formula & symmetry & functional & remark & energy of mixing from AgTl2AlF6 and AgIn2AlF6 in the Fm-3m structure [meV/atom] \\
\hline
AgTlInAlF6 & F-43m & DFT (PBEsol) & doubtful: the cell and its end members may not have kept one structure & -0.077 \\